| Crystal | Space group | Case | Theory | Remark | Result |
|---|---|---|---|---|---|
| lead titanium oxide Pb₃TiO₆ | Cmc2₁, no. 36 | - | r²SCAN+rVV10 | - | magnetic moment 0.00 μB per atom |
| SrCaN | R-3m | (01-18) surface | r²SCAN+rVV10 | - | surface energy 0.56 J/m² |
| Ir-Be-Ga-Al compound Ir₆BeGa₄Al | C2/m, no. 12 | - | r2SCAN | - | density 15.30 g/cm³; energy above competing phases 4 meV/atom; cohesive energy 5.70 eV/atom; states at Fermi level 0.11 per eV per atom |
| calcium tin fluoride CaSnF₆ | R3̄, no. 148 | - | HSE06 | - | calculated least direct gap 8.13 eV |
| scandium tungsten oxide Sc₂WO₆ | P3̄1m, no. 162 | - | r2SCAN | - | magnetic moment 0.00 μB per atom |
| rubidium niobium oxide RbNb₄O₁₀ | C2/m, no. 12 | - | r2SCAN | - | formation energy -2.80 eV per atom |
| gallium tin oxide Ga₄SnO₇ | Pmn2₁, no. 31 | - | r2SCAN | - | magnetic moment 0.00 μB per atom |
| Ag₇AlHg₄Se₈Sn₃TcTe₈ | P1, no. 1 | (1̄11) slab | r²SCAN+rVV10 | may be polar | surface energy 0.38 J/m² |
| Sc4CO3 | I4/mmm | - | r2SCAN | - | shear modulus 137 GPa; Young's modulus 331 GPa |
| Pd-Be-Zn-Bi compound Pd₁₅BeZnBi₇ | P1, no. 1 | - | r2SCAN | - | volume 18.1 Å³ per atom |
| Sc-Ir-Ga compound Sc₅Ir₄Ga | Cmmm, no. 65 | - | r2SCAN | - | volume 16.9 Å³ per atom |
| barium strontium beryllium oxide Ba₂₃Sr₆BeO₃₀ | P1, no. 1 | - | PBE0 | - | density 5.75 g/cm³; energy above competing phases 44 meV/atom |
| lead vanadium oxide PbVO₄ | Pnnm, no. 58 | - | r²SCAN+U | - | shear modulus 29 GPa; Young's modulus 75 GPa |
| Ti4IrSe8 | P-3m1 | - | r2SCAN | - | bulk modulus 71 GPa |
| Br₄GeRb₂ | Pnma, no. 62 | - | r2SCAN | - | magnetic moment 0.00 μB per atom |
| Be4HfN4 | P2/c | - | r2SCAN | - | magnetic moment 0.00 μB per atom |